Simulation summary

O vacancy with added 2 H near the interface of SiO2 on the polar faces of 4H-SiC, 0.7 Å deep in amorphous SiO₂ measured from interface 2, SiO₂ on the (0001̄) C face of 4H-SiC by r2SCAN (remark: one site in one model; a metastable level in HSE06; the passivant doesn't stay bonded at the defect; its depth differs with its charge; the same calculation in HSE06 missed its lab check) -> transition level above valence band of 4H-SiC (+2/+1) 1.20 eV